Computed values

crystal & symmetry & theory & result \\
\hline
Mo$_{4}$W$_{5}$Ir$_{3}$Pt$_{3}$Al$_{9}$ & No. 1 & DFT (r2SCAN) & mean distance from W to its 12 nearest neighbours 2.829 Å \\
Ta3WAl12 & Immm & DFT (r2SCAN) & mean distance from W to its 12 nearest neighbours 2.792 Å \\
MoWRh$_{4}$ & No. 2 & DFT (r2SCAN) & mean distance from W to its 12 nearest neighbours 2.718 Å \\
VW$_{3}$Rh$_{8}$ & No. 12 & DFT (r2SCAN) & mean distance from W to its 12 nearest neighbours 2.695 Å; mean distance from V to its 12 nearest neighbours 2.683 Å \\